At the level of a mean-field microkinetic model on r²SCAN+rVV10//rev-vdW-DF2 (worse than guessing on published processes), tungsten thermal ALD on the W(110) surface by alternating W(C6H6)2 and CH3CH2OH pulses (doses: 10 Pa for 2 s then 100 Pa for 10 s, with 5 s purges) (remark: this model missed its lab check; the model has no sink for the precursor's carbon, so any that stays limits growth; no growth of W, with solid C favoured; that may be false, as this functional puts deposition too far uphill) shows a net growth per cycle (GPC) of W at 200 °C of 0.00 atoms/nm², a net growth per cycle (GPC) of W at 300 °C of 0.00 atoms/nm² and a net growth per cycle (GPC) of W at 400 °C of 0.00 atoms/nm².